{"compound": "TiTaSiGe", "space_group": "Pmmm", "system": "-3% biaxial strain in the (001) plane", "method": "PET-OMat-S (machine-learned potential)", "volume [Å³/atom]": 16}
{"compound": "simple cubic bismuth", "method": "DFT (PBE)", "density of states at the Fermi level [states/eV per atom]": 0.583, "shear modulus (Hill average) [GPa]": 18.51, "Young's modulus (Hill average) [GPa]": 48.99, "elastic constant C11 [GPa]": 120.3, "elastic constant C12 [GPa]": 9.19, "elastic constant C44 [GPa]": 6.92, "measured": "Bi (rhombohedral, R-3m): shear modulus 12.5 GPa, Young's modulus 32 GPa"}
{"compound": "MoSiAs", "space_group": "P4/nmm", "method": "AM05", "volume [Å³/atom]": 15}
{"compound": "CuAu-ordered In0.5Ga0.5P", "space_group": "P-4m2", "system": "-1% biaxial strain parallel to (001)", "method": "DFT (PBE)", "strain normal to the (001) plane [%]": 0.932}
{"compound": "SrNaIn2", "space_group": "Fm-3m", "system": "under uniaxial strain of -1.6% in the [110] direction", "method": "PET-OMat-S (machine-learned potential)", "volume [Å³/atom]": 30}
{"compound": "ordered NaReAs0.5P0.5", "space_group": "P4mm", "system": "+3% (001) biaxial strain, out-of-plane dimension fixed", "method": "DFT (PBE)", "mean distance to the nearest neighbour [Å]": 2.677, "shortest distance from As to its first shell of neighbours [Å]": 2.558, "longest distance from As to its first shell of neighbours [Å]": 2.558}
{"compound": "CuScGaO4", "space_group": "R3m", "method": "DFT (PBEsol)", "net moment [μB/atom]": 0.1}
{"compound": "ordered Hg0.5Zn0.5Te", "space_group": "P3m1", "method": "DFT (PBE)", "volume [Å³/atom]": 33}
{"compound": "Sn2GeTe3", "space_group": "P-3m1", "method": "DFT (PBEsol)", "volume [Å³/atom]": 29}
{"compound": "Ca4PSbO", "space_group": "I4mm", "method": "DFT (PBEsol)", "energy of formation [eV/atom]": -1.7}
{"compound": "ordered Ge0.25Si0.75O2", "space_group": "Cmmm", "system": "+3% biaxial strain parallel to (001)", "method": "DFT (PBEsol)", "volume [Å³/atom]": 9}
{"compound": "Ag4MgGe", "space_group": "P-6m2", "method": "PW91", "density of states within about 0.2 eV of the Fermi level [states/eV per atom]": 0.286}